| crystal | space group | functional | result |
|---|---|---|---|
| PbBi2S4 | R-3m | HSE06 with spin-orbit coupling | ΔE_g (smallest vertical gap minus band gap, HSE06 with SOC) 0.04 eV; decrease in the HSE06 bandgap on including SOC 0.64 eV |
| Sr4Bi2O | I4/mmm | HSE06 with spin-orbit coupling | ΔE_g (smallest vertical gap minus band gap, HSE06 with SOC) 0.00 eV; decrease in the HSE06 bandgap on including SOC 0.46 eV |
| In4Al5Sb9 | I-4m2 | HSE06 with spin-orbit coupling | ΔE_g (smallest vertical gap minus band gap, HSE06 with SOC) 0.00 eV; decrease in the HSE06 bandgap on including SOC 0.22 eV |
| PbSnTe2 | R-3m | HSE06 with spin-orbit coupling | ΔE_g (smallest vertical gap minus band gap, HSE06 with SOC) 0.00 eV; decrease in the HSE06 bandgap on including SOC 0.60 eV |
| lead sesquioxide | R-3 | HSE06 with spin-orbit coupling | ΔE_g (smallest vertical gap minus band gap, HSE06 with SOC) 0.43 eV; decrease in the HSE06 bandgap on including SOC 0.07 eV |
| Ac4AsP3 | Pm-3m | HSE06 with spin-orbit coupling | ΔE_g (smallest vertical gap minus band gap, HSE06 with SOC) 0.00 eV; decrease in the HSE06 bandgap on including SOC 0.15 eV |
| Cu4SnS4 | Pnma | HSE06 with spin-orbit coupling | ΔE_g (smallest vertical gap minus band gap, HSE06 with SOC) 0.00 eV; decrease in the HSE06 bandgap on including SOC 0.00 eV |
| ordered Bi2Te0.5S2.5 | P2/m | HSE06 with spin-orbit coupling | ΔE_g (smallest vertical gap minus band gap, HSE06 with SOC) 0.11 eV; decrease in the HSE06 bandgap on including SOC 0.79 eV |
| B14As3P11 | C2 | HSE06 with spin-orbit coupling | ΔE_g (smallest vertical gap minus band gap, HSE06 with SOC) 0.16 eV; decrease in the HSE06 bandgap on including SOC 0.03 eV |
| Na7BiS2 | I41md | HSE06 with spin-orbit coupling | ΔE_g (smallest vertical gap minus band gap, HSE06 with SOC) 0.00 eV; decrease in the HSE06 bandgap on including SOC 0.34 eV |
| Cu2InAlSeS3 | P1 | HSE06 with spin-orbit coupling | ΔE_g (smallest vertical gap minus band gap, HSE06 with SOC) 0.00 eV; decrease in the HSE06 bandgap on including SOC 0.01 eV |
| ordered In0.3Al0.7Sb | Cm | HSE06 with spin-orbit coupling | ΔE_g (smallest vertical gap minus band gap, HSE06 with SOC) 0.00 eV; decrease in the HSE06 bandgap on including SOC 0.24 eV |
| LuSbBr3 | P-3 | HSE06 with spin-orbit coupling | ΔE_g (smallest vertical gap minus band gap, HSE06 with SOC) 0.00 eV; decrease in the HSE06 bandgap on including SOC 0.31 eV |
| ordered CuI0.5Br0.5 | I-42d | HSE06 with spin-orbit coupling | ΔE_g (smallest vertical gap minus band gap, HSE06 with SOC) 0.00 eV; decrease in the HSE06 bandgap on including SOC 0.14 eV |
| Zn2Be8PoTe9 | P1 | HSE06 with spin-orbit coupling | ΔE_g (smallest vertical gap minus band gap, HSE06 with SOC) 0.09 eV |
| K2CuBi | Cmcm | HSE06 with spin-orbit coupling | ΔE_g (smallest vertical gap minus band gap, HSE06 with SOC) 0.25 eV; decrease in the HSE06 bandgap on including SOC 0.19 eV |
| luzonite Ga3AlAs4 | P-43m | HSE06 with spin-orbit coupling | ΔE_g (smallest vertical gap minus band gap, HSE06 with SOC) 0.00 eV; decrease in the HSE06 bandgap on including SOC 0.12 eV |
| KPb2BiSe2S2 | C2/m | HSE06 with spin-orbit coupling | ΔE_g (smallest vertical gap minus band gap, HSE06 with SOC) 0.09 eV; decrease in the HSE06 bandgap on including SOC 0.62 eV |
| lithium niobite | P63/mmc | HSE06 with spin-orbit coupling | ΔE_g (smallest vertical gap minus band gap, HSE06 with SOC) 0.00 eV; decrease in the HSE06 bandgap on including SOC 0.06 eV |
| rock-salt tin(II) telluride | - | HSE06 with spin-orbit coupling | ΔE_g (smallest vertical gap minus band gap, HSE06 with SOC) 0.00 eV; decrease in the HSE06 bandgap on including SOC 0.11 eV |
| NaAgSnTe2 | Pnma | HSE06 with spin-orbit coupling | ΔE_g (smallest vertical gap minus band gap, HSE06 with SOC) 0.00 eV; decrease in the HSE06 bandgap on including SOC 0.12 eV |
| kesterite copper zinc silicon selenide | - | HSE06 with spin-orbit coupling | ΔE_g (smallest vertical gap minus band gap, HSE06 with SOC) 0.00 eV; decrease in the HSE06 bandgap on including SOC 0.07 eV |
| Cs2SiI6 | Fm-3m | HSE06 with spin-orbit coupling | ΔE_g (smallest vertical gap minus band gap, HSE06 with SOC) 0.00 eV; decrease in the HSE06 bandgap on including SOC 0.14 eV |
| BiScS3 | Fddd | HSE06 with spin-orbit coupling | ΔE_g (smallest vertical gap minus band gap, HSE06 with SOC) 0.09 eV; decrease in the HSE06 bandgap on including SOC 0.59 eV |